DFT results

ZrSeHI [R3m], two-dimensional (2D) nanosheet, 1-layer-thick film by HSE06+D3(BJ) -> computed smallest direct gap 2.640 eV
Ga3BN3P(11-20) [P3m1], 6.4 Å thick by HISS -> computed smallest direct gap 2.620 eV
Pb3S2Se [Immm], (100) surface, 10.5 Å film by HSEsol+SOC (remark: doubtful: the gap is so narrow that the bands may be crossed or inverted) -> computed smallest direct gap 0.047 eV
Ga2SeS [Pm] by HSE12s -> computed smallest direct gap 2.066 eV, hole conductivity effective mass (directional harmonic mean) 0.411 m_e
CaMg5P4 [P-3m1] by HSE12s -> computed smallest direct gap 2.773 eV
Ba2GeNAs(010) [P21/m], 10.4 Å thick by HSE12 -> computed smallest direct gap 0.887 eV
MgCN2 [R-3m], (10-10) surface, 7.5 Å film by LDA (remark: doubtful: the gap is so narrow that the bands may be crossed or inverted) -> computed smallest direct gap 0.052 eV
AlHfNbO6(100) [P42nm], 4.7 Å thick by HISS+SOC -> computed smallest direct gap 5.731 eV
K3Na3Bi2 [P3m1] by HSE -> computed smallest direct gap 0.336 eV
MgCuP(001) [P4/nmm], 18.3 Å thick by HSE -> computed smallest direct gap 0.934 eV
SrHI [P4/nmm] by HSE06+D3 -> computed smallest direct gap 4.427 eV
BaCuBiSe3(010) [P21/m], 10.4 Å thick by LDA -> computed smallest direct gap 0.806 eV
Cd2HgSSe2(100) [Cmc21], 12.8 Å thick by HSE -> computed smallest direct gap 1.836 eV
MgSnO2 [Ama2] by HISS -> computed smallest direct gap 3.562 eV
Ca3N2 [P-3m1], (10-11) surface, 8.9 Å film by HSE -> computed smallest direct gap 1.668 eV [experimental value: bulk Ca3N2 (α, anti-bixbyite, Ia-3): band gap = 1.55 eV]
OsTe2 [Pnnm], (010) surface, 6.4 Å film by HSE -> computed smallest direct gap 0.561 eV
CsBi2F7, (100)-oriented film, thickness: approx. 7 Å, indexing: ordered cell, substitution: Br for outermost F by HSE -> computed smallest direct gap 4.487 eV
GaAs(100) [P42/mnm], 6.9 Å thick by HSE -> computed smallest direct gap 1.700 eV [experimental value: bulk GaAs (F-43m): band gap = 1.35 eV (direct)]
Ca2SF2(10-11) [P-3m1], 9.0 Å thick by r²SCAN -> computed smallest direct gap 1.478 eV
ScBi2AlO6(010) [P21/c], 5.6 Å thick by GGA-PBEsol -> computed smallest direct gap 2.694 eV
Be2H3BO5 [P1], two-dimensional (2D) nanosheet, 1-layer-thick film by HSE06+D3(BJ) -> computed smallest direct gap 4.760 eV
AuSnInSe3(010) [Cmcm], 13.9 Å thick by r²SCAN -> computed smallest direct gap 1.263 eV
BaLaNO(100) [Pca21], 11.1 Å thick by MS1 -> computed smallest direct gap 0.919 eV
MgCdSSe(010) [Cm], 4.2 Å thick by HSE -> computed smallest direct gap 3.658 eV